intermetallic CoNiGa$_2$ (space group #123) was studied in HSE, where its net magnetization equals 0.39 μB per atom.
the praseodymium nickel carbide PrNiC$_2$ (space group #38) was studied in HSE, where its net magnetization equals 0.55 μB per atom.
Within rev-vdW-DF2, the strontium magnesium cobalt oxide Sr$_3$Mg$_2$CoO$_6$ (space group #5) is found to have a net magnetization of 0.25 μB per atom.
Within GGA-PBEsol, intermetallic RuNiCu (space group #99) is found to have a net magnetization of 0.07 μB per atom.
Within HSE, Fe$_6$BSi$_2$ (space group #189) is found to have a net magnetization of 1.61 μB per atom.
Within GGA-PBEsol, Cu2MnSiSe4 (space group I-42m) (+0.8% biaxial strain in the (001) plane) is found to have a net magnetization of 0.62 μB per atom.
intermetallic Ni$_3$In (space group #221) (uniaxially strained by +2% along [110], zero transverse strain) was studied in r2SCAN-L, where its net magnetization equals 0.20 μB per atom.
TaFeRh2 (space group P4/mmm) (on the lattice of TaRuRh2) was studied in HISS, where its net magnetization equals 0.67 μB per atom.